Relaxed structures from a DFT study of the aqueous equilibrium [Co(C2H8N2)(H2O)4]³⁺ ⇌ [Co(C2H8N2)(OH)(H2O)3]²⁺ + H⁺; ligand, in any protonation state: ethylenediamine

They can include metastable forms and fragments. Learned potentials proposed many of the starting structures.

A dissolved species (2 C, 1 Co, 15 H, 2 N and 4 O atoms, charge +2, singlet), relaxed in B3LYP-D4 in a continuum of water:
24
pbc="F F F"
Co 0.445 -0.168 -0.44
N -1.215 0.809 -0.445
C -1.827 0.765 0.909
C -0.689 0.897 1.902
N 0.362 -0.068 1.483
H -1.852 0.431 -1.154
H -1.005 1.775 -0.719
H -2.57 1.566 1.026
H -2.332 -0.204 1.019
H -0.255 1.907 1.864
H -1.016 0.694 2.932
H 1.276 0.19 1.868
H 0.147 -1.007 1.836
O 2.135 -1.196 -0.324
O 0.433 -0.227 -2.421
O -0.589 -1.871 -0.401
O 1.476 1.356 -0.586
H 0.854 -1.018 -2.801
H 2.867 -0.567 -0.461
H -1.025 -2.09 -1.243
H 1.253 2.032 0.071
H 2.237 -1.881 -1.008
H 0.954 0.531 -2.741
H -0.064 -2.656 -0.166

A dissolved species (2 C, 1 Co, 15 H, 2 N and 4 O atoms, charge +2, singlet), relaxed in B3LYP-D4 in a continuum of water:
24
pbc="F F F"
Co 0.395 -0.315 0.356
N -1.488 0.07 0.505
C -1.937 0.853 -0.674
C -0.813 1.814 -1.012
N 0.438 1.013 -1.043
H -1.601 0.613 1.367
H -2.034 -0.79 0.61
H -2.111 0.15 -1.5
H -2.876 1.38 -0.456
H -0.977 2.315 -1.976
H -0.704 2.577 -0.23
H 0.533 0.529 -1.943
H 1.263 1.613 -0.945
O 0.243 -1.653 1.809
O 2.332 -0.647 0.129
O 0.73 0.947 1.667
O -0.033 -1.727 -0.985
H 0.824 -2.426 1.701
H 0.542 -1.209 2.623
H 2.549 -1.547 -0.171
H 2.823 -0.52 0.96
H 1.51 1.468 1.426
H -0.283 -2.583 -0.597
H 0.675 -1.925 -1.622

A dissolved species (2 C, 1 Co, 15 H, 2 N and 4 O atoms, charge +2, singlet), relaxed in B3LYP-D4 in a continuum of water:
24
pbc="F F F"
Co -0.391 0.466 0.091
N -0.082 -1.325 0.735
C 1.105 -1.904 0.052
C 2.114 -0.781 -0.091
N 1.382 0.38 -0.66
H -0.91 -1.913 0.601
H 0.08 -1.263 1.745
H 0.783 -2.267 -0.933
H 1.509 -2.749 0.626
H 2.955 -1.066 -0.738
H 2.506 -0.482 0.891
H 1.297 0.29 -1.678
H 1.878 1.256 -0.475
O -0.608 2.297 -0.632
O 0.346 1.231 1.606
O -1.136 -0.284 -1.602
O -2.195 0.474 0.901
H -0.384 2.909 0.093
H -1.52 2.517 -0.891
H -0.156 0.95 2.387
H -1.394 0.39 -2.254
H -1.914 -0.859 -1.498
H -2.92 0.484 0.252
H -2.344 1.249 1.471

A dissolved species (2 C, 1 Co, 15 H, 2 N and 4 O atoms, charge +2, singlet), relaxed in B3LYP-D4 in a continuum of water:
24
pbc="F F F"
Co 0.483 -0.344 -0.246
N -1.249 0.28 -0.818
C -1.917 0.993 0.301
C -0.838 1.78 1.017
N 0.287 0.84 1.262
H -1.077 0.917 -1.602
H -1.834 -0.485 -1.171
H -2.359 0.239 0.967
H -2.718 1.643 -0.076
H -1.199 2.206 1.963
H -0.463 2.594 0.382
H 1.158 1.352 1.434
H 0.103 0.269 2.094
O 0.701 -1.571 -1.782
O 2.217 -1.003 0.438
O -0.398 -1.802 0.796
O 1.23 1.01 -1.263
H 2.874 -0.331 0.694
H 2.192 0.975 -1.149
H -0.925 -2.425 0.267
H 0.862 -1.053 -2.591
H 0.252 -2.348 1.271
H -0.046 -2.163 -1.978
H 2.665 -1.573 -0.21

A dissolved species (2 C, 1 Co, 15 H, 2 N and 4 O atoms, charge +2, singlet), relaxed in B3LYP-D4 in a continuum of water:
24
pbc="F F F"
Co -0.028 -0.512 -0.33
N -1.147 1.051 -0.215
C -0.533 2.044 0.702
C 0.075 1.255 1.845
N 0.877 0.162 1.234
H -2.051 0.73 0.147
H -1.319 1.456 -1.141
H 0.243 2.586 0.144
H -1.284 2.765 1.054
H 0.705 1.884 2.489
H -0.709 0.792 2.459
H 1.797 0.511 0.943
H 1.04 -0.589 1.911
O 1.201 -2.058 -0.45
O 1.246 0.49 -1.497
O -1.265 -1.405 0.715
O -1.016 -1.11 -1.938
H 1.416 -2.503 0.389
H 1.997 -0.068 -1.764
H -0.471 -1.485 -2.652
H 0.872 -2.762 -1.036
H -0.873 -2.249 0.988
H -1.636 -1.812 -1.672
H 0.861 0.825 -2.325

A dissolved species (2 C, 1 Co, 15 H, 2 N and 4 O atoms, charge +2, singlet), relaxed in B3LYP-D4 in a continuum of water:
24
pbc="F F F"
Co -0.008 -0.611 -0.252
N -1.162 0.934 -0.237
C -0.556 2 0.602
C 0.076 1.306 1.793
N 0.893 0.189 1.252
H -2.049 0.616 0.166
H -1.366 1.277 -1.182
H 0.205 2.514 -0.002
H -1.316 2.733 0.908
H 0.699 1.992 2.384
H -0.694 0.875 2.445
H 1.802 0.532 0.925
H 1.076 -0.514 1.973
O 1.185 -2.187 -0.167
O 1.278 0.271 -1.499
O -1.224 -1.446 0.864
O -0.918 -1.442 -1.798
H 0.961 -2.837 -0.856
H 0.934 1.001 -2.043
H -1.05 -0.873 -2.576
H 2.134 -2 -0.283
H -0.776 -2.216 1.245
H -1.8 -1.759 -1.535
H 1.676 -0.355 -2.129

A dissolved species (2 C, 1 Co, 15 H, 2 N and 4 O atoms, charge +2, quintet), relaxed in B3LYP-D4 in a continuum of water:
24
pbc="F F F"
Co -0.497 0.533 -0.384
N 1.562 0.097 -0.451
C 1.814 -1.249 0.116
C 0.658 -2.16 -0.268
N -0.608 -1.507 0.136
H 1.811 0.123 -1.444
H 2.129 0.811 0.014
H 1.874 -1.149 1.21
H 2.769 -1.659 -0.244
H 0.768 -3.146 0.207
H 0.63 -2.303 -1.358
H -0.754 -1.59 1.146
H -1.412 -1.948 -0.318
O -0.847 0.394 -2.137
O -2.506 0.905 0.17
O -0.221 2.651 -0.494
O -0.174 0.99 1.717
H -1.555 0.934 -2.531
H -2.648 1.713 0.691
H -2.981 0.2 0.642
H 0.374 2.94 -1.206
H 0.153 3.016 0.326
H 0.596 0.612 2.173
H -0.935 0.793 2.288

A dissolved species (2 C, 1 Co, 17 H, 2 N and 5 O atoms, charge +2, quintet), relaxed in B3LYP-D4 in a continuum of water:
27
pbc="F F F"
Co -0.788 -0.765 0.137
N 2.038 1.095 1.288
C 2.191 1.632 -0.094
C 1.738 0.666 -1.175
N 0.27 0.48 -1.244
H 2.395 1.766 1.979
H 2.568 0.223 1.412
H 1.625 2.573 -0.142
H 3.254 1.86 -0.245
H 2.097 1.078 -2.132
H 2.211 -0.317 -1.04
H 0.046 0.07 -2.155
H -0.192 1.395 -1.238
O -1.445 -2.018 -1.52
O -2.266 -1.862 1.293
O -0.554 0.529 1.507
O 0.522 -1.997 0.419
O -2.583 0.319 -0.471
H 1.103 -1.808 1.175
H -2.816 0.303 -1.414
H -1.693 -1.585 -2.353
H -3.046 -1.326 1.514
H -0.988 0.279 2.338
H 1.013 0.894 1.515
H -2.213 -2.561 -1.277
H -1.925 -2.183 2.144
H -2.563 1.257 -0.22

A dissolved species (2 C, 1 Co, 15 H, 2 N and 4 O atoms, charge +2, quintet), relaxed in B3LYP-D4 in a continuum of water:
24
pbc="F F F"
Co 0.951 0.885 0.865
N -0.743 1.051 -0.322
C -1.722 -0.049 -0.505
C -1.196 -1.218 -1.322
N -0.346 -2.166 -0.541
H -0.432 1.384 -1.242
H -1.235 1.847 0.101
H -2.065 -0.384 0.485
H -2.598 0.349 -1.04
H -0.6 -0.871 -2.178
H -2.047 -1.795 -1.706
H -0.043 -2.95 -1.132
H 0.519 -1.701 -0.153
O -0.117 -0.112 2.422
O 1.21 2.363 1.834
O 2.159 1.726 -0.736
O 1.753 -0.733 0.508
H -0.867 -2.568 0.249
H -0.191 -1.074 2.303
H -1.024 0.2 2.575
H 2.094 2.612 2.153
H 1.937 2.651 -0.937
H 2.092 1.255 -1.584
H 2.512 -0.704 -0.096

A dissolved species (2 C, 1 Co, 13 H, 2 N and 3 O atoms, charge +2, quintet), relaxed in B3LYP-D4 in a continuum of water:
21
pbc="F F F"
Co 0.271 -0.153 0.949
N -0.743 -0.974 -0.648
C -0.601 -0.144 -1.868
C 0.808 0.422 -1.887
N 1.039 1.086 -0.587
H -0.316 -1.899 -0.784
H -1.727 -1.141 -0.414
H -0.806 -0.738 -2.771
H -1.34 0.668 -1.808
H 1.546 -0.386 -1.992
H 0.938 1.123 -2.725
H 0.564 1.994 -0.556
H 2.034 1.268 -0.425
O 1.773 -0.869 1.548
O -1.08 -1.145 2.235
O -0.271 1.471 1.993
H 2.24 -1.541 1.016
H -1.197 -2.096 2.068
H -1.978 -0.774 2.279
H -0.209 2.39 1.682
H -0.944 1.439 2.694

A dissolved species (2 C, 1 Co, 15 H, 2 N and 4 O atoms, charge +2, quintet), relaxed in B3LYP-D4 in a continuum of water:
24
pbc="F F F"
Co -0.776 -0.054 0.286
N 0.94 1.014 0.883
C 1.542 1.647 -0.312
C 1.507 0.644 -1.454
N 0.117 0.158 -1.611
H 0.676 1.714 1.582
H 1.606 0.383 1.339
H 0.94 2.532 -0.563
H 2.573 1.976 -0.113
H 1.877 1.099 -2.385
H 2.144 -0.223 -1.219
H 0.086 -0.711 -2.151
H -0.448 0.844 -2.122
O -1.296 -0.618 2.278
O -1.909 1.336 0.267
O -2.22 -1.45 -0.394
O 0.411 -1.869 0.498
H -0.705 -1.308 2.623
H -1.255 0.109 2.922
H -2.846 1.197 0.49
H -2.135 -1.782 -1.303
H -2.328 -2.237 0.166
H 0.124 -2.59 -0.087
H 1.375 -1.812 0.38

A dissolved species (2 C, 1 Co, 17 H, 2 N and 5 O atoms, charge +2, quintet), relaxed in B3LYP-D4 in a continuum of water:
27
pbc="F F F"
Co -0.516 -1.083 0.033
N -1.076 0.816 -0.749
C -0.679 2.109 -0.148
C 0.751 2.515 -0.459
N 1.773 1.692 0.247
H -2.098 0.749 -0.72
H -0.835 0.812 -1.746
H -0.843 2.06 0.938
H -1.325 2.908 -0.544
H 0.9 3.559 -0.155
H 0.958 2.436 -1.536
H 1.706 0.668 -0.029
H 2.72 2.022 0.025
O 0.05 -3.101 0.773
O 0.019 -0.286 1.99
O -2.203 -1.447 0.635
O -0.947 -2.021 -1.87
O 1.266 -0.856 -0.493
H 1.662 1.749 1.267
H 0.8 -3.073 1.391
H 0.343 -3.68 0.05
H 0.89 -0.591 2.291
H -0.608 -0.573 2.674
H -2.355 -2.259 1.143
H -0.396 -1.681 -2.595
H -1.865 -1.904 -2.165
H 1.907 -1.541 -0.247

A dissolved species (2 C, 1 Co, 15 H, 2 N and 4 O atoms, charge +2, quintet), relaxed in B3LYP-D4 in a continuum of water:
24
pbc="F F F"
Co 0.43 0.201 -1.491
N 0.995 0.836 0.401
C 0.094 0.727 1.576
C -0.223 -0.708 1.979
N -1.421 -1.263 1.28
H 1.882 0.367 0.617
H 1.23 1.826 0.273
H 0.584 1.213 2.433
H -0.828 1.289 1.363
H 0.623 -1.377 1.77
H -0.435 -0.749 3.054
H -1.549 -2.257 1.508
H -2.277 -0.774 1.571
O -0.758 1.993 -1.733
O -1.147 -0.752 -1.406
O 1.596 0.73 -2.732
O 1.397 -1.691 -1.168
H -1.351 -1.17 0.23
H -1.363 2.174 -0.994
H -0.216 2.795 -1.823
H -1.939 -0.247 -1.654
H 1.385 0.689 -3.681
H 0.963 -2.228 -0.483
H 2.327 -1.628 -0.892

A dissolved species (2 C, 1 Co, 13 H, 2 N and 3 O atoms, charge +2, quintet), relaxed in B3LYP-D4 in a continuum of water:
21
pbc="F F F"
Co -0.361 0.84 0.404
N 1.604 0.182 -0.03
C 1.551 -0.684 -1.226
C 0.361 -1.615 -1.066
N -0.833 -0.786 -0.775
H 1.973 -0.336 0.775
H 2.22 0.987 -0.172
H 2.482 -1.257 -1.349
H 1.42 -0.04 -2.108
H 0.204 -2.223 -1.969
H 0.515 -2.291 -0.212
H -1.588 -1.339 -0.356
H -1.216 -0.38 -1.639
O 0.054 0.809 2.365
O -0.293 2.469 -0.283
O -2.372 0.873 1.059
H 0.881 0.471 2.747
H -0.641 0.713 3.039
H -0.293 2.586 -1.251
H -3.04 0.838 0.354
H -2.628 0.182 1.694

A dissolved species (2 C, 1 Co, 15 H, 2 N and 4 O atoms, charge +2, singlet), relaxed in B3LYP-D4 in a continuum of water:
24
pbc="F F F"
Co 0.505 -0.186 -0.433
N -1.17 0.767 -0.457
C -1.797 0.707 0.89
C -0.674 0.86 1.897
N 0.403 -0.082 1.489
H -1.798 0.388 -1.173
H -0.973 1.738 -0.723
H -2.557 1.493 1
H -2.284 -0.272 0.991
H -0.26 1.878 1.868
H -1.009 0.646 2.922
H 1.306 0.198 1.883
H 0.206 -1.026 1.84
O 2.204 -1.201 -0.287
O 0.614 -0.304 -2.407
O -0.501 -1.908 -0.383
O 1.522 1.349 -0.572
H 0.847 0.572 -2.764
H 2.926 -0.547 -0.249
H -1.012 -2.109 -1.186
H 1.245 2.051 0.036
H 2.386 -1.742 -1.075
H -0.191 -0.584 -2.876
H 0.062 -2.687 -0.231

A dissolved species with 12 outer waters (2 C, 1 Co, 39 H, 2 N and 16 O atoms, charge +2, singlet), relaxed in B3LYP-D4 in a continuum of water:
60
pbc="F F F"
Co -0.146 0.255 -0.27
N -2.024 0.664 -0.451
C -2.659 0.684 0.89
C -1.666 1.325 1.842
N -0.355 0.672 1.608
H -2.471 -0.046 -1.044
H -2.149 1.581 -0.911
H -3.609 1.236 0.86
H -2.867 -0.352 1.189
H -1.559 2.398 1.626
H -1.975 1.215 2.892
H 0.418 1.249 1.974
H -0.311 -0.228 2.096
O 1.758 -0.241 0.041
O -0.051 -0.283 -2.164
O -0.62 -1.609 0.14
O 0.34 2.043 -0.662
H 0.758 -0.812 -2.353
H 2.336 0.565 0.079
H -1.443 -1.883 -0.355
H -0.085 2.649 -0.037
H 2.102 -0.798 -0.708
H -0.152 0.373 -2.912
H 0.06 -2.299 -0.082
O 2.547 -4.146 1.732
H 3.496 -4.231 1.551
H 2.429 -3.231 2.102
O 1.941 2.246 2.717
H 1.829 3.128 3.102
H 2.385 2.387 1.848
O -2.856 3.252 -1.674
H -2.002 3.513 -2.087
H -3.014 3.917 -0.987
O 2.817 2.212 0.136
H 3.475 2.601 -0.458
H 1.913 2.322 -0.29
O 3.072 0.223 4.179
H 2.737 1.015 3.692
H 4.038 0.288 4.136
O 1.929 -1.647 2.494
H 1.903 -1.163 1.642
H 2.396 -1.041 3.116
O -0.398 1.291 -4.282
H 0.346 1.208 -4.897
H -0.324 2.2 -3.897
O -0.326 3.496 -2.758
H 0.253 4.27 -2.825
H 0.011 2.947 -1.987
O 1.078 -3.646 -0.468
H 0.606 -4.441 -0.758
H 1.635 -3.917 0.314
O -2.869 -2.086 -1.182
H -2.82 -2.646 -1.972
H -3.604 -2.452 -0.63
O -4.857 -2.956 0.475
H -5.744 -2.911 0.083
H -4.764 -3.879 0.759
O 2.196 -1.818 -2.059
H 3.01 -2.01 -2.547
H 1.904 -2.651 -1.61

A dissolved species with 12 outer waters (2 C, 1 Co, 39 H, 2 N and 16 O atoms, charge +2, singlet), relaxed in B3LYP-D4 in a continuum of water:
60
pbc="F F F"
Co -0.639 -0.153 0.635
N -2.297 0.496 1.39
C -2.263 0.348 2.866
C -0.848 0.673 3.305
N 0.065 -0.112 2.437
H -3.084 -0.019 0.985
H -2.406 1.483 1.124
H -3.002 1.008 3.342
H -2.513 -0.694 3.11
H -0.628 1.738 3.151
H -0.682 0.43 4.364
H 1.004 0.31 2.416
H 0.166 -1.066 2.792
O 1.071 -0.891 -0.029
O -1.452 -0.082 -1.169
O -1.344 -1.976 0.86
O -0.048 1.608 0.355
H -0.87 0.41 -1.787
H 1.723 -0.204 -0.335
H -1.511 -2.399 -0.022
H 0.771 1.763 0.869
H 0.987 -1.518 -0.802
H -1.601 -0.989 -1.552
H -0.782 -2.617 1.386
O 1.18 -0.346 -3.864
H 0.914 0.406 -3.282
H 0.529 -0.355 -4.581
O 0.11 -3.618 2.349
H 1.04 -3.307 2.205
H 0.093 -4.538 2.043
O 0.983 -2.444 -2.202
H 1.716 -3.067 -2.323
H 1.094 -1.733 -2.892
O 2.414 1.578 1.763
H 2.825 1.429 0.89
H 2.786 2.421 2.108
O 3.378 3.939 2.854
H 4.34 4.048 2.78
H 3.012 4.734 2.435
O -0.459 4.081 -3.27
H -0.423 4.806 -2.626
H -1.398 4.017 -3.507
O -1.662 -2.666 -1.706
H -0.75 -2.833 -2.035
H -2.297 -3.203 -2.239
O -3.424 -4.155 -3.176
H -4.026 -3.614 -3.711
H -4.011 -4.702 -2.63
O 0.516 1.722 -2.181
H 0.323 1.772 -1.191
H 0.178 2.558 -2.575
O 2.494 -2.404 1.845
H 3.18 -2.922 1.397
H 2.087 -1.85 1.143
O 2.875 0.912 -0.951
H 3.585 0.522 -1.482
H 2.261 1.342 -1.586
O -1.919 3.475 0.497
H -1.153 2.838 0.426
H -2.209 3.614 -0.416
